First-principles data

## Bi2Be2O5 in C2
DFT (r2SCAN) results
calculated E_gap: 1.5 eV

## Ba2Cr(BO3)2 in C2/m
r2SCAN+U results
calculated density: 4.86 g/cm^3
ΔE vs. competing phases: 0 meV/atom

## Cs6Na2Sn in #225
DFT-PBE results
calculated density: 2.07 g/cm^3
ΔE vs. competing phases: 107 meV/atom
E_coh: 1.04 eV atom⁻¹
electronic DOS g(E_F): 0.57 per eV per atom

## thallium monochloride in #225
hybrid DFT (HSE06) results
calculated E_gap: 3.2 eV
experimental value: TlCl (cubic, Pm-3m): band gap = 3.2 eV